DFT results

interstitial hydrogen near the interface between amorphous SiO2 and the underlying amorphous InGaZnO4, distance to interface 2 = 0.3 Å, in a-SiO2, CN(O) = 1 at q = +1, CN(In) = 1 and CN(Zn) = 1 at q = -1; HSE (remark: one site in one model; one charge is only metastable; the H stays a proton, with its electrons on the stack's own atoms; a charge may be bound only by the small cell; this method missed its lab check); transition level above valence band of amorphous InGaZnO4 (0/-1): 3.36 eV; transition level below conduction band of amorphous InGaZnO4 (0/-1): -0.74 eV; transition level above valence band of amorphous SiO2 (0/-1): 4.50 eV; transition level below conduction band of amorphous SiO2 (0/-1): 2.97 eV
an O vacancy with added N near the interface of amorphous Al2O3 on amorphous InGaZnO4, 6.4 Å into the amorphous InGaZnO4 from interface 1; r²SCAN (remark: one site in one model; the glass itself may hold the carrier; includes a wider rearrangement of the stack; the same calculation in HSE06 missed its lab check); transition level above valence band of amorphous InGaZnO4 (+3/+2): 1.23 eV; transition level above valence band of amorphous InGaZnO4 (+2/-1): 1.39 eV